Calculated properties

- supported Sn4 cluster on the bare (10-10) facet of ZnO in the wurtzite (B4) structure, lowest form found, unreacted with the surface: PBEsol (remark: the same calculation in r2SCAN+rVV10 missed its lab check) E_2 + E_2 − E_N (adsorbed clusters, N the total number of atoms) 1.29 eV
- a 4-atom Ta cluster on Si(111), with one CH3 on each top Si atom, lowest form found, unreacted with the surface: rev-vdW-DF2 (remark: the same calculation in r2SCAN+rVV10 missed its lab check; includes a change of depth between the clusters; rests on an intact structure that is metastable against reacting with the surface) E_2 + E_2 − E_N (adsorbed clusters, N the total number of atoms) 7.36 eV